HSE06 predicts that N on O's site next to N on O's site in ZrSiO4 (I41/amd) (charge +1, spin 1/2, about C1 symmetry, nucleus: Zr with 7 O at 2.10 to 2.29 Å and 1 N at 2.43 Å, 3.3 Å from the atom with the most spin) (remark: a lower, rearranged state exists; the isotropic part is numerically unsure by about 3 MHz; the isotropic part lacks core polarization) has a principal ⁹¹Zr hyperfine value (smallest in size) of -22.6 MHz, a principal ⁹¹Zr hyperfine value (middle in size) of -23.2 MHz and a principal ⁹¹Zr hyperfine value (largest in size) of -39.8 MHz. HSE06 predicts that a carbon substitutional on oxygen next to a zirconium substitutional on hafnium in baddeleyite-type hafnia (charge +3, spin 1/2, on the O site with 3 Hf at a mean 2.08 Å, about C1 symmetry, nucleus: Zr with 6 O at 2.01 to 2.22 Å and 1 C at 2.63 Å, part of the defect, 2.63 Å from the atom with the most spin) (remark: the isotropic part is numerically unsure by about 3 MHz; the isotropic part lacks core polarization) has a principal ⁹¹Zr hyperfine value (smallest in size) of 2.14 MHz, a principal ⁹¹Zr hyperfine value (middle in size) of 4.11 MHz and a principal ⁹¹Zr hyperfine value (largest in size) of 5.00 MHz. HSE06 gives a selenium substitutional on oxygen in monoclinic zirconium dioxide (charge +1, spin 1/2, on the O site with 3 Zr at a mean 2.09 Å, about C1 symmetry, nucleus: Zr with 6 O at 2.05 to 2.28 Å and 1 Se at 2.54 Å, 2.54 Å from the atom with the most spin) (remark: this charge is never the stable one; the isotropic part is numerically unsure by about 3 MHz; the isotropic part lacks core polarization) a principal ⁹¹Zr hyperfine value (smallest in size) of -10.0 MHz, a principal ⁹¹Zr hyperfine value (middle in size) of -10.8 MHz and a principal ⁹¹Zr hyperfine value (largest in size) of -25.0 MHz. HSE06 predicts that a carbon substitutional on oxygen next to a gallium substitutional on hafnium in ordered Hf<sub>0.5</sub>Zr<sub>0.5</sub>O<sub>2</sub> (Pc) (polar orthorhombic phase, Hf and Zr in alternate (001) planes, charge 0, spin 1/2, on the O site with 2 Hf and 1 Zr at a mean 2.11 Å, about C1 symmetry, nucleus: Zr with 7 O at 2.03 to 2.83 Å and 1 C at 2.31 Å, 2.31 Å from the atom with the most spin) (remark: this charge is never the stable one; the isotropic part is numerically unsure by about 3 MHz; the isotropic part lacks core polarization) has a principal ⁹¹Zr hyperfine value (smallest in size) of 11.4 MHz, a principal ⁹¹Zr hyperfine value (middle in size) of 12.8 MHz and a principal ⁹¹Zr hyperfine value (largest in size) of 13.7 MHz.